Simulation summary

LAK on r2SCAN geometries run on a-In–Ga–Zn–O with cation ratio In:Ga:Zn = 2:1:3, In atom (bonded to 6 O; 3.98 Å from the defect) at an O vacancy holding one H (charge -1; as H on metal; the missing O was bonded to 2 In and 1 Ga; nearest metals In at 1.9 Å, Ga at 1.9 Å, In at 2.4 Å, Zn at 2.6 Å and Zn at 3.3 Å) (remark: such values missed their lab check, which had only other elements; a learned potential made the glass; it may ionize in a larger cell; metals trap two of the electrons, and in HSE06 such forms are almost never as stable as charge +1; the sign means little, as η is near 1) finished: quadrupole coupling C_Q of ¹¹⁵In = -326 MHz
ωB97M-V/SMD//B3LYP-D4 run on oxidative attack of H2O2 on the Ge–Se bond of the GeH2(OH)–SeGeH3 cluster model of GeSe in water, stepwise oxidative pathway, 1 M etchant, 3 added explicit waters (remark: this method missed its lab check; probably too high, as this functional overestimates saddles with a long O-O bond) finished: electronic energy of the first transition state relative to the separated reactants (Se-O forms, O-O breaks and 2 H transfers) = 92.5 kJ/mol